When the (1 1 2) Mn3Fe3Ga2 surface [#47] is calculated with RPBE, the adsorption energy of O by RPBE is -0.858 eV.